* orthorhombic Y6Cu2Ag (Immm): r2SCAN magnetic moment per atom 0.01 Bohr magnetons per atom
* Y2MgFe (P4/mmm): r2SCAN convex hull distance ΔE_hull 110 meV atom⁻¹, electronic DOS g(E_F) 0.68 per eV per atom, Sommerfeld constant without mass enhancement 6.40 mJ/(mol K²)
* monoclinic Nb3O7F (Cm): r2SCAN root-mean-square displacement of niobium atoms along a at 298 K 0.054 Å, b-axis RMS displacement of Nb at 298 K 0.060 Å, rms vibrational amplitude of niobium in the c direction at 298 K 0.054 Å, root-mean-square displacement of oxygen atoms along a at 298 K 0.084 Å, b-axis RMS displacement of O at 298 K 0.089 Å, rms vibrational amplitude of oxygen in the c direction at 298 K 0.087 Å
* cubic Zr6OsCl15 (Im-3m): HSE06 theoretical band gap 0.13 eV
* orthorhombic YAuZn2Al (Imm2): r2SCAN electric field gradient (EFG) V_zz at gold nuclei -6.21 ×10²¹ V/m², Au-site field-gradient asymmetry parameter 0.73, Au NQCC (absolute value) 82.1 MHz, highest NQR transition frequency for Au 44.5 MHz
* monoclinic Ni2Ru (C2/m): r²SCAN + spin-orbit coupling m_L(Ru) with the spin axis along [0.28 0 1] 0.001 μ_B, orbital moment μ_L of Ru with magnetisation parallel to [4 0 −1] -0.006 μ_B
* tetragonal VPd9Ga2 (P4/mmm): r²SCAN + spin-orbit coupling orbital moment μ_L of V for spins parallel to the c axis 0.014 μ_B, V orbital moment for magnetization along the a axis 0.012 μ_B
* trigonal SiAs4Te7 (P-3m1), free holes: r²SCAN + spin-orbit coupling (remark: The undoped crystal's own electrons and holes change the coefficient by 10 μV/K or more up to 10¹⁹ per cm³ at 300 K, up to 10²⁰ at 600 K and up to 10²⁰ at 900 K, and the second set's often at heavier doping and lower temperature too. Those values, of which some even have their sign reversed, hang on the gap, and on giving electrons and holes the same relaxation time. r2SCAN usually makes a gap too narrow. HSE06 gives these bands a gap of 0.17 eV) 900 K Seebeck coefficient when doped to 1e+20 carriers per cubic centimeter 26 μV K⁻¹
* tetragonal Co5Pt (P4/mmm): r2SCAN electric field gradient (EFG) V_zz at platinum nuclei 12.1 ×10²¹ V/m², Pt-site field-gradient asymmetry parameter 0.00
* Rb5Au2Te (I4/mcm), 197Au Mössbauer spectrum: r2SCAN Au Mössbauer ΔE_Q -1.62 mm/s, electric field gradient (EFG) V_zz at gold nuclei -14.5 ×10²¹ V/m², Au-site field-gradient asymmetry parameter 0.55
* monoclinic Ni4Ir2Pt3 (C2/m), 193Ir Mössbauer parameters: r2SCAN Ir Mössbauer ΔE_Q 0.36 mm/s, electric field gradient (EFG) V_zz at iridium nuclei 2.16 ×10²¹ V/m², Ir-site field-gradient asymmetry parameter 0.69
* IrPdSb4 (P21/c): r2SCAN electric field gradient (EFG) V_zz at iridium nuclei -7.50 ×10²¹ V/m², Ir-site field-gradient asymmetry parameter 0.84, Ir NQCC (absolute value) 148 MHz, highest NQR transition frequency for Ir 82.2 MHz
* rhombohedral BiCrF6 (R-3): GW (G0W0@r²SCAN) energy separation between the spin-up and spin-down conduction band minima 0.65 eV
* Ti2O2F3 (Cc): r²SCAN+U ΔH_f -3.50 eV per atom
* orthorhombic IrPt2Zn8 (Immm): r2SCAN electric field gradient (EFG) V_zz at iridium nuclei -10.5 ×10²¹ V/m², Ir-site field-gradient asymmetry parameter 0.25, Ir NQCC (absolute value) 207 MHz, highest NQR transition frequency for Ir 104 MHz, electric field gradient (EFG) V_zz at platinum nuclei 11.6 ×10²¹ V/m², Pt-site field-gradient asymmetry parameter 0.17
* La2CoAu (Amm2): r2SCAN electric field gradient (EFG) V_zz at gold nuclei -15.6 ×10²¹ V/m², Au-site field-gradient asymmetry parameter 0.97